{"formula": "SrPtZn intermetallic", "sg": "#62", "case": "(010) face, 4.4 Å film", "xc": "DFT-PBEsol", "DOS within ~0.2 eV of EF [states/eV per atom]": 0.267}
{"formula": "strontium silver aluminum selenide SrAg2AlSe4", "sg": "#23", "case": "(001) face, 3.9 Å film", "xc": "SG4", "DOS within ~0.2 eV of EF [states/eV per atom]": 0.704}
{"formula": "BaIrNiCu intermetallic", "sg": "#160", "case": "(11-20) face, 8.4 Å film", "xc": "DFT-r2SCAN", "DOS within ~0.2 eV of EF [states/eV per atom]": 0.908}
{"formula": "RuPt4Pd3 intermetallic", "sg": "#139", "case": "(100) face, 5.8 Å film", "xc": "DFT-PBEsol", "DOS within ~0.2 eV of EF [states/eV per atom]": 1.809}
{"formula": "ordered LaSe0.8S0.2", "sg": "#139", "xc": "mBEEF", "DOS within ~0.2 eV of EF [states/eV per atom]": 0.621}
{"formula": "Sc5Co4Ga intermetallic", "sg": "#123", "case": "(110) face, 4.4 Å film", "xc": "DFT-HSE06", "DOS within ~0.2 eV of EF [states/eV per atom]": 0.424, "spin polarisation near the Fermi level [%]": -28.97, "max. atomic spin moment ms [μB]": 1.769}
{"formula": "Fe2CoNi", "sg": "Pmmm", "case": "(110) surface, 4.0 Å film", "xc": "DFT-PBEsol", "DOS within ~0.2 eV of EF [states/eV per atom]": 1.021, "spin polarisation near the Fermi level [%]": -60.53, "max. atomic spin moment ms [μB]": 2.765}
{"formula": "LuLaO2", "sg": "R-3m", "case": "(11-20) surface, 8.4 Å film", "xc": "WC", "DOS within ~0.2 eV of EF [states/eV per atom]": 0.516}
{"formula": "LaRuIrGa2 intermetallic", "sg": "#119", "case": "(100) face, 8.7 Å film", "xc": "DFT-r2SCAN", "DOS within ~0.2 eV of EF [states/eV per atom]": 0.680}
{"formula": "titanium palladium phosphide TiPdP", "sg": "#62", "case": "(001) face, 14.6 Å film", "xc": "MS-B86bl", "DOS within ~0.2 eV of EF [states/eV per atom]": 0.796}
{"formula": "CaNiPN(100) slab", "sg": "#129", "case": "7.2 Å film", "xc": "DFT-r2SCAN", "DOS within ~0.2 eV of EF [states/eV per atom]": 0.405}
{"formula": "Pd3AuSn6", "sg": "R-3m", "case": "(11-20) surface, 4.4 Å film", "xc": "rev-vdW-DF2", "DOS within ~0.2 eV of EF [states/eV per atom]": 0.528}
{"formula": "scandium nickel aluminum silicide Sc3NiAl3Si2", "sg": "#189", "case": "(10-10) face, 5.7 Å film", "xc": "DFT-HSE06", "DOS within ~0.2 eV of EF [states/eV per atom]": 0.319}
{"formula": "Sc2Au3In intermetallic", "sg": "#164", "case": "(10-10) face, 8.2 Å film", "xc": "mBEEF", "DOS within ~0.2 eV of EF [states/eV per atom]": 0.531}
{"formula": "calcium (Ca)", "case": "thin film exposing the (0001) face, about 13 Å thick, with Sr for the outermost Ca", "xc": "DFT (LDA)", "DOS within ~0.2 eV of EF [states/eV per atom]": 1.585}
{"formula": "ordered Si0.5Sn0.5(001) slab", "sg": "#69", "case": "16.4 Å film, hydrogen-capped", "xc": "DFT-PBEsol", "DOS within ~0.2 eV of EF [states/eV per atom]": 0.060, "excess energy per unit surface area vs. the bulk and free H2 molecules [J/m2]": 0.738}
{"formula": "Pd5Ni4 intermetallic", "sg": "#71", "xc": "DFT-PBEsol", "DOS within ~0.2 eV of EF [states/eV per atom]": 1.587, "spin polarisation near the Fermi level [%]": -75.88, "max. atomic spin moment ms [μB]": 0.840}
{"formula": "Ti3AsSe3(10-10) slab", "sg": "#176", "case": "8.5 Å film", "xc": "DFT-PBEsol", "DOS within ~0.2 eV of EF [states/eV per atom]": 0.702}
{"formula": "MgNd2Ni2 intermetallic", "sg": "#127", "case": "(100) face, 3.7 Å film", "xc": "LDA+U", "DOS within ~0.2 eV of EF [states/eV per atom]": 0.701, "spin polarisation near the Fermi level [%]": 16.00, "max. atomic spin moment ms [μB]": 2.966}
{"formula": "Sc2IrAl intermetallic", "sg": "#123", "case": "(110) face, 9.3 Å film", "xc": "BEEF-vdW", "DOS within ~0.2 eV of EF [states/eV per atom]": 0.628}
{"formula": "Ti4N3", "sg": "I4/mmm", "xc": "DFT-HSE06", "DOS within ~0.2 eV of EF [states/eV per atom]": 0.383}
{"formula": "IrCo4Ag3 intermetallic", "sg": "#156", "case": "(11-20) face, 6.7 Å film", "xc": "DFT-PBEsol", "DOS within ~0.2 eV of EF [states/eV per atom]": 0.879, "spin polarisation near the Fermi level [%]": -45.14, "max. atomic spin moment ms [μB]": 1.944}
{"formula": "Ni2Ga2Al intermetallic", "case": "thin film exposing the (11-20) face, about 8 Å thick (on the ordered crystal's own axes), with In for the outermost Al", "xc": "HISS", "DOS within ~0.2 eV of EF [states/eV per atom]": 0.310}
{"formula": "IrGa2O6", "sg": "Pnnm", "case": "(100) surface, 9.0 Å film", "xc": "DFT-r2SCAN", "DOS within ~0.2 eV of EF [states/eV per atom]": 0.525}
{"formula": "La3Cu intermetallic", "sg": "#44", "xc": "BEEF-vdW", "DOS within ~0.2 eV of EF [states/eV per atom]": 1.253, "mean Fermi speed [10⁵ m/s]": 2.379}
{"formula": "CoPt5", "sg": "P-62m", "case": "(10-10) surface, 16.4 Å film", "xc": "DFT-r2SCAN", "remark": "doubtful", "DOS within ~0.2 eV of EF [states/eV per atom]": 0.976, "spin polarisation near the Fermi level [%]": -36.52}
{"formula": "La2AgSn2 intermetallic", "case": "thin film exposing the (100) face, about 8 Å thick (on the ordered crystal's own axes), with Y for the outermost La", "xc": "DFT-r2SCAN", "DOS within ~0.2 eV of EF [states/eV per atom]": 0.609}
{"formula": "BaNiCu2 intermetallic", "sg": "#160", "case": "(11-20) face, 4.2 Å film", "xc": "DFT-PBEsol", "DOS within ~0.2 eV of EF [states/eV per atom]": 0.579}
{"formula": "Ti2NiAl3 intermetallic", "sg": "#194", "case": "(10-10) face, 8.8 Å film", "xc": "DFT (LDA)", "DOS within ~0.2 eV of EF [states/eV per atom]": 1.151, "spin polarisation near the Fermi level [%]": 0.56, "max. atomic spin moment ms [μB]": 0.307}
{"formula": "Ti2Pt3Zn2 intermetallic", "sg": "#166", "case": "(10-11) face, 11.2 Å film", "xc": "DFT-r2SCAN", "DOS within ~0.2 eV of EF [states/eV per atom]": 0.533}
{"formula": "palladium copper silicide Pd8CuSi2", "sg": "#71", "case": "(001) face, 5.7 Å film", "xc": "DFT-PBEsol", "DOS within ~0.2 eV of EF [states/eV per atom]": 0.812}
{"formula": "Sc4Pt3Ga", "sg": "R-3m", "case": "(11-20) surface, 6.9 Å film", "xc": "DFT-HSE06", "DOS within ~0.2 eV of EF [states/eV per atom]": 0.443}